DFT results

KNaWBr$_6$ (potassium sodium tungsten bromide) (P$\bar{3}$1c)
functional: r2SCAN+U+rVV10
magnetization M: 0.22 μ_B/atom

Cr$_2$NiIr intermetallic (P4/mmm)
functional: DFT (r2SCAN)
magnetization M: 0.00 μ_B/atom

TiCoRh$_4$Zn$_2$ intermetallic (P4/mmm)
functional: DFT (r2SCAN)
magnetization M: 0.00 μ_B/atom

Au$_2$Am(SO$_4$)$_4$ (C2/m)
functional: DFT (r2SCAN)
magnetization M: 0.30 μ_B/atom

KCuAuBr$_6$ (potassium copper gold bromide) (P1)
functional: r2SCAN+U+rVV10
magnetization M: 0.00 μ_B/atom

CsCr(CO$_3$)$_2$ (R$\bar{3}$)
functional: r2SCAN+U
magnetization M: 0.30 μ_B/atom

Sr2PbMnO6 (P21/c)
functional: r2SCAN+U
magnetization M: 0.30 μ_B/atom

Cu$_3$P$_2$S$_8$ (P$\bar{3}$m1)
functional: r2SCAN+rVV10
magnetization M: 0.23 μ_B/atom

AlIrO$_4$ (aluminum iridium oxide) (I4$_1$md)
functional: DFT (r2SCAN)
magnetization M: 0.00 μ_B/atom

Gd$_2$AgAl$_3$ intermetallic (R$\bar{3}$m)
functional: DFT (r2SCAN)
magnetization M: 0.00 μ_B/atom

Li4RhIrO6 (C2)
functional: DFT (r2SCAN)
magnetization M: 0.00 μ_B/atom

In2UBr6 (P21/c)
functional: r2SCAN+U
magnetization M: 0.22 μ_B/atom

K2CaAtO6 (Fm-3m)
functional: DFT (r2SCAN)
magnetization M: 0.10 μ_B/atom

RbFeCoP$_2$ (rubidium iron cobalt phosphide) (I$\bar{4}$m2)
functional: DFT (r2SCAN)
magnetization M: 0.00 μ_B/atom

NaMnInCl$_4$ (sodium manganese indium chloride) (P2$_1$/m)
functional: r2SCAN+U+rVV10
magnetization M: 0.00 μ_B/atom

Ni$_5$Te (nickel telluride) (P$\bar{6}$2m)
functional: DFT (r2SCAN)
magnetization M: 0.00 μ_B/atom